Computed values

Within r2SCAN+rVV10, the band of the antisymmetric N-C stretch of CH2 bonded to C and N (mixed with the rock of CH3 bonded to C; rock of CH2 bonded to C and N; one mode per cell) at the reacting site after the step O-SiMe3* + SiH2(NEt2)2 → O-SiH2(NEt2)* + SiMe3(NEt2) (earlier: SiMe3(NMe2) binds at O-H and loses NMe2 as HNMe2) on Q³ α-cristobalite SiO2(101) surface (4.9 SiOH nm⁻²) (1.6 nm² cell) (remark: such values missed their lab check in r2SCAN+rVV10; the product may have lower forms) is found to have a harmonic vibrational frequency of 1168 cm^-1.